ωB97M-V//r2SCAN+rVV10 run on AlCl3/a-SiO2 with 4.1 surface OH groups per nm², coverage 0.69 per nm², intact (remark: the same calculation in r2SCAN+rVV10 missed its lab check; one small patch, and a learned potential made the glass; counts from the monomer, though the vapour can be largely dimers; the surface is metastable, as it has a lower form) finished: E_ads (negative for stable adsorption) = -1.76 eV